Computed values

Task: estimate the HSE06 hybrid DFT result for a neutral B interstitial in NbCr2Se6 (C2/m) (27-atom cell).
Answer: M_tot per cell 16.25 μ_B and largest local magnetic moment (spin contribution) 3.085 μ_B

Task: estimate the HSE06 hybrid DFT result for an O-for-F substitution (O(F)) in CaF2 (Fm-3m) (12.5% O doping).
Answer: M_tot per cell 1 μ_B and largest local magnetic moment (spin contribution) 0.897 μ_B

Task: estimate the r2SCAN+rVV10 result for an As-for-Ge substitution (As(Ge)) in stannite-type Cu2GeS4Zn (1/5 substitution).
Answer: M_tot per cell 1 μ_B and largest local magnetic moment (spin contribution) 0.118 μ_B

Q: What does vdW-DF2 give for a N-for-O substitution (N(O)) (next to 2 Ge and 1 Ti) in GeO4Ti (Pmc21) (1/16 substitution)?
A: The M_tot per cell is 1 μ_B and the largest local magnetic moment (spin contribution) is 0.535 μ_B.

Q: What does r2SCAN meta-GGA give for Mo substituting for Ag (site 1 of 2) in 4H-Ag (P63/mmc) (1 in 36) (remark: doubtful)?
A: The M_tot per cell is 3.412 μ_B and the largest local magnetic moment (spin contribution) is 2.987 μ_B.

Q: What does r2SCAN meta-GGA give for a neutral missing Br atom (v(Br)) (site 2 of 2) in Br2ClHK4 (P2/m) (32-atom host supercell)?
A: The M_tot per cell is 1 μ_B and the largest local magnetic moment (spin contribution) is 0.018 μ_B.

Q: What does SOGGA give for a Cu-for-Cd substitution (Cu(Cd)) (site 3 of 4) in Cd4HgSe6Zn (P3m1) (1/16 substitution) (remark: doubtful: the moment doesn't fit the electron count, so bands are partly filled on this k-mesh)?
A: The M_tot per cell is 0.559 μ_B and the largest local magnetic moment (spin contribution) is 0.134 μ_B.

Task: estimate the DFT (PBEsol) result for a neutral missing Mg atom (v(Mg)) in BaMg2MnSe4 (Cmcm) (32-atom host supercell) (remark: doubtful: it relaxed to a cell whose proportions differ from the given one's by over 8%).
Answer: M_tot per cell 0.664 μ_B and largest local magnetic moment (spin contribution) 3.845 μ_B

Task: estimate the DFT-LDA result for a N-for-O substitution (N(O)) (site 2 of 2) in F3O2Re (P21/c) (1/16 substitution).
Answer: M_tot per cell 1 μ_B and largest local magnetic moment (spin contribution) 0.265 μ_B

Q: What does GAM give for a neutral missing Cl atom (v(Cl)) (5-fold site) in Cl2CsF2K (I4mm) (30-atom host supercell)?
A: The M_tot per cell is 1.002 μ_B and the largest local magnetic moment (spin contribution) is 0.513 μ_B.

Q: What does DFT (PBEsol) give for a neutral As interstitial (As(i)) in AsGa4P3 (Pm) (32-atom host supercell) (remark: doubtful)?
A: The M_tot per cell is 0.333 μ_B and the largest local magnetic moment (spin contribution) is 0.080 μ_B.

Task: estimate the r2SCAN+D3(BJ)-ATM result for a Se-for-Br substitution (Se(Br)) in BrInO4Sb2 (P4/mmm) (1/4 substitution) (remark: doubtful).
Answer: M_tot per cell 0.337 μ_B and largest local magnetic moment (spin contribution) 0.192 μ_B

Q: What does r2SCAN+D3(BJ) give for a N-for-O substitution (N(O)) (site 4 of 4) in O8Ti3V (P2/m) (1/32 substitution)?
A: The M_tot per cell is 3 μ_B and the largest local magnetic moment (spin contribution) is 0.852 μ_B.

Task: estimate the DFT (PBEsol) result for a Hg-for-Ga substitution (Hg(Ga)) in rhombohedral GaLaO3 (R-3c) (1/6 substitution).
Answer: M_tot per cell 1 μ_B and largest local magnetic moment (spin contribution) 0.223 μ_B

Task: estimate the SOGGA result for a Be-for-Ni substitution (Be(Ni)) in BaNiO3 (P63mc) (1/6 substitution).
Answer: M_tot per cell 1.997 μ_B and largest local magnetic moment (spin contribution) 0.303 μ_B

Task: estimate the PBEsol+D3(BJ) result for Bi substituting for Te (site 2 of 2) in InGa2TeSe2 (P3m1) (1 in 8) (remark: doubtful: the moment doesn't fit the electron count, so bands are partly filled on this k-mesh).
Answer: M_tot per cell 0.554 μ_B and largest local magnetic moment (spin contribution) 0.104 μ_B

Task: estimate the r2SCAN meta-GGA result for a neutral missing Mn atom (v(Mn)) in Ba2MnO6U (Fm-3m) (40-atom host supercell).
Answer: M_tot per cell 13 μ_B and largest local magnetic moment (spin contribution) 3.658 μ_B

Task: estimate the r2SCAN meta-GGA result for AsO7Sr3V2 (Cm) (middle pair).
Answer: M_tot per cell 2 μ_B and largest local magnetic moment (spin contribution) 0.517 μ_B

Q: What does DFT (PBEsol) give for a Cd-for-Al substitution (Cd(Al)) in AlCr2S6Sc (R3) (1/4 substitution)?
A: The M_tot per cell is 23 μ_B and the largest local magnetic moment (spin contribution) is 2.670 μ_B.

Q: What does r2SCANh give for a F-for-O substitution (F(O)) (next to 1 Ru) in 6H-Ba3CaO9Ru2 (1/18 substitution) (remark: not the ground state)?
A: The M_tot per cell is 7 μ_B and the largest local magnetic moment (spin contribution) is 1.633 μ_B.

Q: What does r2SCAN+rVV10 give for a neutral missing Mg atom (v(Mg)) (next to 3 S and 1 Se) in Cd2Mg2S3Se (Cm) (32-atom host supercell)?
A: The M_tot per cell is 2 μ_B and the largest local magnetic moment (spin contribution) is 0.320 μ_B.

Task: estimate the DFT (PBEsol) result for a neutral missing Cl atom (v(Cl)) in AgCl6Cs2Fe (Fm-3m) (40-atom host supercell) (remark: not the ground state; doubtful: the moment doesn't fit the electron count, so bands are partly filled on this k-mesh).
Answer: M_tot per cell 17.66 μ_B and largest local magnetic moment (spin contribution) 3.624 μ_B

Q: What does BEEF-vdW give for a neutral missing Zn atom (v(Zn)) (site 4 of 4) in CdS3Zn2 (Cm) (36-atom host supercell) (remark: doubtful: the moment doesn't fit the electron count, so bands are partly filled on this k-mesh)?
A: The M_tot per cell is 0.752 μ_B and the largest local magnetic moment (spin contribution) is 0.109 μ_B.

Task: estimate the DFT (PBEsol) result for Zn substituting for Al (8-fold site) in Rh3CoAl4 (P4/mmm) (1 in 16) (remark: doubtful).
Answer: M_tot per cell 0.933 μ_B and largest local magnetic moment (spin contribution) 0.287 μ_B